Computed values

Task: estimate the MS0 result for the (010) surface of V4Ni2P3 [Amm2] (5.2 Å film) (remark: doubtful).
Answer: E_vac − EF 3.91 eV

Task: estimate the r2SCAN result for a film, in (110) orientation, of CHfSiZr (about 12 Å thick, orientation given in the ordered crystal's axes, with titanium in place of the outermost silicon) (remark: doubtful).
Answer: E_vac − EF 3.28 eV

Task: estimate the rMS-RPBEl result for the (110) surface plane of Au4Y [C2/m] (d_slab = 10.6 Å).
Answer: E_vac − EF 4.55 eV

Task: estimate the PBEsol result for the (10-10) surface plane of Co2Nb [P63/mmc] (d_slab = 4.1 Å).
Answer: E_vac − EF 4.17 eV